DFT results

Li2CaTiO4 (space group Pnma) by DFT-r2SCAN -> self-trapped electron level depth 2.50 eV, E_ST (electron) 1.18 eV, E_CBM − E_level for an electron self-trapped on titanium 2.50 eV
Lu2TiO5 (space group Cmcm) by DFT-r2SCAN -> self-trapped electron level depth 1.69 eV, E_ST (electron) 0.75 eV